Simulation summary

[PET-MAD] AlTi4C3 (P63/mmc), temperature: 1600: maximum minus minimum axial CTE (300–1600 K, uMLIP MD) = 2.7 ppm/°C